First-principles data

Q: What does HISS give for tetragonal SnCdK2S4 (1 0 0) (I-4) (film thickness 18.1 Å)?
A: The computed minimum direct band gap is 3.371 eV.

Q: What does r²SCAN+SOC give for rhombohedral Y8C3NSe4 (R-3m)?
A: The D(E) averaged from about 0.4 eV below to about 0.4 eV above EF is 0.162 states/eV per atom.

Q: What does HISS give for monoclinic Hf5C4N (1 0 0) (C2/m) (film thickness 18.7 Å)?
A: The computed VBM–CBM gap is 0.0 eV.

Task: estimate the DFT-HSE06 result for tetragonal Rh2KP2 (1 0 0) (I4/mmm) (film thickness 3.9 Å).
Answer: computed VBM–CBM gap 0.0 eV